We ran optB88-vdW//rev-vdW-DF2 on C2H6 adsorbed on Si-terminated ZrSi2(021) (axes c < a < b) (remark: the same calculation in rev-vdW-DF2 missed its lab check) and found that its adsorption energy E$_{ads}$ (negative = bound) is -0.26 eV and its E$_{form}$ using CH$_{4}$ gas and H$_{2}$ gas as references is 0.45 eV. When pyridine adsorbed on bare Ge(100), with buckled dimers (p(2×2)) (coverage 0.78 per nm², intact) is calculated with HSE06-D3//r2SCAN+rVV10 (remark: the same calculation in r2SCAN+rVV10 missed its lab check), the adsorption energy (negative if bound) is -1.56 eV. When H adsorption on bare β-Si$_{3}$N$_{4}$(10-10) (areal density of adsorbates: 0.76 nm⁻²) is calculated with r2SCAN+rVV10 (remark: not checked against measurements), the adsorption energy (negative if bound) is -3.87 eV and the energy of adsorption from half an isolated H$_{2}$ molecule is -1.53 eV. When 2,3-dimethyl-1,3-butadiene adsorbed on hydroxylated α-Al2O3(0001), with 15.3 bridging OH per nm² (intact molecule, surface coverage 0.73 nm^-2) is calculated with HSE06-D3//r2SCAN+rVV10 (remark: not checked against measurements), the adsorption energy (negative if bound) is -0.78 eV. When F* on Ru(0001) with 23.6 pre-adsorbed B* per nm² (1.02 nm² surface supercell) is calculated with rev-vdW-DF2 (remark: this method missed its lab check on clean surfaces; the surface itself rearranges; the layer rearranges into a lower form than its reference; the search may have missed a lower arrangement of the layer), the adsorption energy E$_{ads}$ (negative = bound) is -5.10 eV and the adsorption energy relative to that on the clean surface (positive = destabilized) is -0.82 eV. We ran rev-vdW-DF2 on SiH3 adsorbed on bare CoSi2(111), ending in a Si-Co-Si trilayer (coverage 0.91 per nm², intact) (remark: not checked against measurements) and found that its adsorption energy (negative if bound) is -2.54 eV. We ran RPBE-D3//r2SCAN+rVV10 on AlMe3 adsorbed on dried amorphous SiO2, with strained, exposed Si and 1.4 free OH per nm² (intact molecule, surface coverage 0.69 nm^-2) (remark: the same calculation in r2SCAN+rVV10 missed its lab check; partly dissociated, with a bond stretched by over 18%; one small patch, and a learned potential made the glass; counts from the monomer, though the vapour can be largely dimers; the surface is metastable, as it has a lower form; at best metastable, as a reacted form is lower in r2SCAN+rVV10) and found that its adsorption energy (negative if bound) is -1.22 eV. We ran optB88-vdW//rev-vdW-DF2 on cyclo[CH$_{2}$CH$_{2}$CH$_{2}$CH$_{2}$CH$_{2}$] on Ni-terminated δ-Ni$_{2}$Si(100) (axes b < a < c) (remark: the same calculation in rev-vdW-DF2 missed its lab check) and found that its adsorption energy E$_{ads}$ (negative = bound) is -0.76 eV and its E$_{form}$ using CH$_{4}$ gas and H$_{2}$ gas as references is 2.71 eV. When Ni/Si-terminated NiSi(111) with adsorbed CH$_{2}$NCCH is calculated with rev-vdW-DF2 (remark: this method missed its lab check), the adsorption energy E$_{ads}$ (negative = bound) is -3.74 eV and the E$_{f}$ [CH$_{4}$(g)/NH$_{3}$(g)/H$_{2}$(g) reference] is 3.50 eV. When the AlCl₃/anatase TiO₂(101) adsorption system with a bare substrate (coverage 0.86 per nm², intact) is calculated with RPBE-D3//r2SCAN+rVV10 (remark: not checked against measurements; counts from the monomer, though the vapour can be largely dimers), the adsorption energy (negative if bound) is -2.27 eV. When chd adsorbed on Si-terminated C54-TiSi2(111) (chd: 1,3-cyclohexadiene) is calculated with RPBE//rev-vdW-DF2 (remark: the same calculation in rev-vdW-DF2 missed its lab check), the adsorption energy E$_{ads}$ (negative = bound) is 0.32 eV and the E$_{form}$ using CH$_{4}$ gas and H$_{2}$ gas as references is 7.58 eV. We ran rev-vdW-DF2 on the CH$_{3}$CH(CH$_{3}$)NH$_{2}$ adsorbate on Rh(111) (remark: this method missed its lab check) and found that its adsorption energy E$_{ads}$ (negative = bound) is -1.44 eV and its E$_{f}$ [CH$_{4}$(g)/NH$_{3}$(g)/H$_{2}$(g) reference] is 0.64 eV. We ran optB88-vdW//rev-vdW-DF2 on the CH$_{2}$CHCCH adsorbate on Mo(110) (remark: the same calculation in rev-vdW-DF2 missed its lab check) and found that its adsorption energy E$_{ads}$ (negative = bound) is -4.64 eV and its E$_{form}$ using CH$_{4}$ gas and H$_{2}$ gas as references is 2.16 eV. When HI adsorbed on the clean Cu(111) surface (intact molecule, surface coverage 1.14 nm^-2) is calculated with rev-vdW-DF2 (remark: the same calculation in r2SCAN+rVV10 missed its lab check; at best metastable, as a reacted form is lower in r2SCAN+rVV10), the adsorption energy (negative if bound) is -0.33 eV. We ran HSE06-D3//r2SCAN+rVV10 on (3-dimethylaminopropyl)dimethylindium adsorbed on hydroxylated wurtzite ZnO(0001), with 5.6 bridging OH per nm² (intact molecule, surface coverage 0.92 nm^-2) (remark: not checked against measurements; partly dissociated, with a bond stretched by over 18%; the slab has an unscreened polarization field; a bond of the surface opens) and found that its adsorption energy (negative if bound) is -2.00 eV. When AlMe2Cl adsorbed on fluorinated monoclinic HfO2(001), with 7.6 bridging F per nm² (intact molecule, surface coverage 0.95 nm^-2) is calculated with rev-vdW-DF2//r2SCAN+rVV10 (remark: not checked against measurements; one of several forms of this termination; counts from the monomer, though the vapour can be largely dimers; the surface is metastable, as it has a lower form), the adsorption energy (negative if bound) is -1.82 eV.